Calculated properties

According to r²SCAN ΔSCF on r²SCAN+rVV10 geometries, a surface N atom (bonded to H and 2 Si, and to Al of the adsorbate; 1.0 Å below the adsorbate-free surface's top heavy atom) beside intact adsorbed AlEt3 on a-Si3N4 with 4.3 NH2 sites and 4.3 NH sites per nm² of surface (0.86 nm⁻² coverage) (remark: its lab check passed, but had no case like this; one small patch, and a learned potential made the glass; the surface is metastable, as it has a lower form) has a core-level N 1s binding energy (from the vacuum level of the adsorbate-free surface, calibrated to one measured line) of 401.99 eV, a core-level N 1s binding-energy shift (relative to the substrate's own line) of 0.97 eV, an initial-state part of the N 1s shift (relative to the substrate's own line) of 0.79 eV and a final-state (screening) part of the N 1s shift (relative to the substrate's own line) of 0.18 eV.